DFT results

C18H10I2N2 in P21/c, no. 14 by PBEsol+D3(BJ) (remark: doubtful) -> mean electron effective mass 3.61 m_e